Computed values

With DFT-PBE, we obtain for TaSi3C4 (P3m1) an electronic density of states near the Fermi level (within about 0.2 eV) of 0.340 states/eV per atom.

With PW91, we obtain for the (110) surface plane of CoPt2Ni (Pmmm) (4.3 Å film) an electronic density of states near the Fermi level (within about 0.2 eV) of 1.504 states/eV per atom, a near-EF spin polarization of -57.36 % and a max. atomic spin moment ms of 2.044 μB.